MgPb4S4Se (space group Imm2)
functional: LDA
formation energy from the elements: -0.81 eV atom⁻¹

silver telluride (Ag3Te) (space group Pm-3m)
functional: PBEsol
formation energy from the elements: 0.02 eV atom⁻¹

strontium niobium nitride (Sr2NbN3) (space group C2/c)
functional: r²SCAN+SOC
remark: doubtful: it includes the strain energy of another functional's geometry
formation energy from the elements: -1.29 eV atom⁻¹

Zn2SiGeAs4 (space group Ama2)
functional: HSE06
remark: doubtful: it includes the strain energy of another functional's geometry
formation energy from the elements: -0.22 eV atom⁻¹

intermetallic Cr2Co3Ir3 (space group Fmmm)
functional: BLYP
remark: doubtful: it includes the strain energy of another functional's geometry
formation energy from the elements: -0.10 eV atom⁻¹

intermetallic MgHfZn (space group P4/nmm)
functional: optB88-vdW
remark: doubtful: it includes the strain energy of another functional's geometry
formation energy from the elements: -0.11 eV atom⁻¹

SnSeTe (space group C2/m)
functional: HSE06
remark: doubtful: it includes the strain energy of another functional's geometry
formation energy from the elements: -0.18 eV atom⁻¹

PdTeO3 (space group P2_1/m), free-standing 2D crystal, 1L nanosheet
functional: PBEsol
remark: doubtful: it includes the strain energy of another functional's geometry
formation energy from the elements: -0.56 eV atom⁻¹